Computed values

Within RPA@PBEsol//r2SCAN+rVV10, H2O on H-terminated Si0.5Ge0.5(100)-(2×1), with one H per dimer atom (coverage 0.82 per nm², intact) (remark: not checked against measurements; one random arrangement of the alloy) is found to have an E_ads (negative for stable adsorption) of -0.16 eV.
O adatom on clean TiN(100) (coverage 0.86 per nm²) was studied in r2SCAN+rVV10 (remark: this method missed its lab check; a bond of the surface opens), where its E_ads (negative for stable adsorption) equals -6.15 eV and its E_ads (vs. ½ O2) equals -3.31 eV.
Within RPA@PBEsol//r2SCAN+rVV10, AlMe2Cl adsorbed on hydroxylated α-Al2O3(0001), with 15.3 bridging OH per nm² (coverage 0.73 per nm², intact) (remark: not checked against measurements; counts from the monomer, though the vapour can be largely dimers) is found to have an E_ads (negative for stable adsorption) of -1.66 eV.
TaF5 on unpassivated, bare Rh(111) (coverage 1.01 per nm², intact) was studied in rev-vdW-DF2 (remark: the same calculation in r2SCAN+rVV10 missed its lab check; counts from the monomer, though the vapour can be largely dimers), where its E_ads (negative for stable adsorption) equals -0.68 eV.
atomic oxygen on the bare Pt(111) surface (coverage 0.94 per nm²) was studied in RPBE (remark: the same calculation in r2SCAN+rVV10 missed its lab check), where its E_ads (negative for stable adsorption) equals -3.79 eV and its E_ads (vs. ½ O2) equals -0.89 eV.
Within ωB97M-V//r2SCAN+rVV10, SiMe3(OMe) adsorbed on hydroxylated anatase TiO2(001), with 4.7 terminal OH per nm² (coverage 0.78 per nm², intact) (remark: not checked against measurements; the real surface's reconstruction is left out) is found to have an E_ads (negative for stable adsorption) of -0.85 eV.
atomic O on free-standing single-layer WSe2 (coverage 0.66 per nm²) was studied in HSE06-D3//r2SCAN+rVV10 (remark: not checked against measurements), where its E_ads (negative for stable adsorption) equals -2.73 eV and its E_ads (vs. ½ O2) equals -0.02 eV.
Within r2SCAN+rVV10, SiH4 adsorbed on the bare a-HfO2 surface (a = amorphous) (coverage 0.84 per nm², intact) (remark: not checked against measurements; one small patch, and a learned potential made the glass; at best metastable, as a reacted form is lower in r2SCAN+rVV10) is found to have an E_ads (negative for stable adsorption) of -0.87 eV.
Within RPBE-D3//r2SCAN+rVV10, adsorption structure of MoCl5 on bare, non-hydroxylated m-ZrO2(-111) (coverage 0.75 per nm², intact) (remark: not checked against measurements; at best metastable, as a reacted form is lower in r2SCAN+rVV10) is found to have an E_ads (negative for stable adsorption) of -2.92 eV.
Within HSE06-D3//r2SCAN+rVV10, NEt3 adsorbed on diamond(100)-(2×1), with one H on each dimer atom (coverage 0.99 per nm², intact) (remark: not checked against measurements) is found to have an E_ads (negative for stable adsorption) of -0.47 eV.
Within r2SCAN+rVV10, HfCl4 adsorbed on 4H-SiC(0001), with one OH on each top Si atom (coverage 1.02 per nm², intact) (remark: not checked against measurements; an idealized termination) is found to have an E_ads (negative for stable adsorption) of -0.44 eV.
butanal adsorbed on bare Mo(110) (coverage 0.89 per nm², intact) was studied in r2SCAN+rVV10 (remark: this method missed its lab check), where its E_ads (negative for stable adsorption) equals -2.60 eV.
CO adsorbed on Ru(0001) precovered with 7.9 CO per nm² (1.02 nm² cell) was studied in rev-vdW-DF2 (remark: this method missed its lab check on clean surfaces), where its adsorption energy (negative values indicate binding) equals -1.77 eV and its change in adsorption energy relative to the clean surface (positive = weaker binding) equals 0.26 eV.
Within r2SCAN+rVV10//rev-vdW-DF2, SiHCl3 adsorbed on Si-terminated C49-TiSi2(021) (axes a < c < b) (remark: the same calculation in rev-vdW-DF2 missed its lab check) is found to have an adsorption energy (negative values indicate binding) of -0.35 eV and a formation energy relative to HCl(g), SiH4(g) and H2(g) of -2.88 eV.
Within r2SCAN+rVV10, SiCl4 at the mono-H-terminated Si(111) surface, one H per topmost Si (coverage 0.87 per nm², intact) (remark: not checked against measurements) is found to have an E_ads (negative for stable adsorption) of -0.26 eV.
Within r2SCAN+rVV10, SiMe3(OMe) adsorbed on α-cristobalite SiO2(101) with 4.9 single silanols per nm² (coverage 0.61 per nm², intact) (remark: this method missed its lab check) is found to have an E_ads (negative for stable adsorption) of -0.84 eV.